Simulation summary

amorphous indium gallium oxide with an atomic In:Ga ratio of 3:1, O atom (bonded to 4 In; 3.15 Å from the defect) at an O vacancy (charge +2; the missing O was bonded to 3 In; nearest metals In at 2.4 Å, In at 2.6 Å, In at 2.8 Å, In at 2.8 Å and Ga at 2.9 Å) by LAK on r2SCAN geometries (remark: such values missed their lab check; a learned potential made the glass) -> ¹⁷O NMR quadrupolar coupling parameter C_Q 3.89 MHz
a-SiO2 with 4.1 surface OH sites per nm², band of the symmetric Si-O stretch of OH bonded to Si (mixed with the Si-O stretch of OH bonded to Si; one mode per cell), computational cell 1.5 nm² in area by rev-vdW-DF2 (remark: such values missed their lab check in r2SCAN+rVV10; one small patch, and a learned potential made the glass) -> ω_harm 872 cm^-1
Ru deposited on Ru(10-15) by thermal ALD, precursor Ru(dmpd)2, first co-reactant O2, second co-reactant H2, doses: 10 Pa for 2 s then 100 Pa for 10 s then 100 Pa for 10 s, with 5 s purges, dmpd: 2,4-dimethylpentadienyl by a mean-field microkinetic model on RPBE//rev-vdW-DF2 (worse than guessing on published processes) (remark: this model missed its lab check; every site acts as a step edge in the model; the precursor already loosens a ligand as it lands; the model has no sink for the precursor's carbon, so any that stays limits growth; etching; that may be false, as this functional puts deposition too far uphill; etching may be this functional's error) -> net Ru growth per cycle at 300 °C -190 atoms/nm²
clean a-Al2O3 slab, Cl atom (bonded to Al of the surface) of reacted SiMe3Cl (split into C3H9Si (on O) and Cl (on Al)), adsorbate coverage of 0.90 per nm² by r2SCAN on r2SCAN+rVV10 geometries (remark: one small patch, and a learned potential made the glass; other products may be lower) -> Q_Bader of Cl (ground state) -0.82 e, Bader atomic charge q(Cl) in the core-hole final state, hole charge counted 0.01 e, ΔN_Bader of the adsorbate (core-hole state minus ground state, overestimates charge transfer) 0.12
amorphous indium zinc oxide with an atomic In:Zn ratio of 1:2, O atom (bonded to 2 In and 2 Zn at 1.91 to 2.46 Å), quenched, defect-free, sample ID 4 by HSE06 on r2SCAN geometries (remark: such values missed their lab check; a learned potential made the glass) -> ¹⁷O NMR quadrupolar coupling parameter C_Q 4.04 MHz
initially bare amorphous HfO2, then modified (O replaced by 2 Cl: 7.5 per nm²), recoil ejection of HfCl4 from the surface, kick along the outward normal to the group HfCl4 as a whole with ligands that it shared with its neighbours, which has 2 Hf-Cl and 1 Cl-Hf bonds to the surface and whose Hf lies 1.39 Å below the highest atom, 1.19 nm² cell at 0 K by r2SCAN molecular dynamics (remark: not checked against measurements; a learned potential made the glass) -> kinetic energy left in the outward centre-of-mass motion of HfCl4 once free of the surface, estimated for a recoil of 5.693 eV 0.73 eV
NbN (P-6m2), Na migration by the interstitial mechanism by r2SCAN -> net atomic charge of Na from Bader analysis, lowest-energy state 0.68 e, local magnetic moment on Na in the most stable configuration 0 μB, ground-state relaxation volume 14.0 Å³, shortest Na-N distance in the lowest-energy state 1.91 angstrom, shortest Na-Nb distance in the lowest-energy state 2.35 angstrom
substitution step from [Pt(OH)4(H2O)2] + C2H4O2 to [Pt(C2H3O2)(OH)3(H2O)2] + H2O in water, ligand, in any protonation state: acetate by PBE0-D3(BJ)/SMD//B3LYP-D4 with 12 explicit outer waters (remark: not checked against measurements, and ωB97M-V/SMD's mean absolute error on binding constants is 2.5 log units) -> base-10 logarithm of the equilibrium constant at 25 °C 5.6
hexagonal wurtzite CdSe (P6₃mc) containing 4.9×10²⁰ Ga per cm³ on Cd sites, 2.78% of them, ordered neutral dopants, r2SCAN+rVV10 lattice parameters of the pristine host, spin-orbit coupling neglected by r2SCAN (remark: not checked against measurements) -> computed band gap Eg of the undoped host 1.123 eV
c-Si, C_Si-Te_Si pair, charge +1, spin 1/2, about C3v symmetry, nucleus: Te with 3 Si at 2.58 Å, part of the defect, 2.97 Å from the atom with the most spin by DD-PBE0 on HSE06 geometries (remark: sensitive to the k-mesh) -> spin density integrated over the atom's Voronoi cell 0.051 electrons
rutile GeO2 (No. 136), Be_Ge by r2SCAN -> Q_Bader(Be), q = 0 1.79 e, Q_Bader(Be), q = -1 1.80 e, Q_Bader(Be), q = -2 1.80 e
fluorite CaF2, Y_Ca, M_tot = 1 μ_B at q = 0, M_tot = 0 μ_B at q = -1, metastable state at q = 0 by r2SCAN (remark: one charge is never the lowest (negative U)) -> ΔQ (0/-1) 2.57 amu^½ Å, max. atomic displacement, 0/-1 0.34 angstrom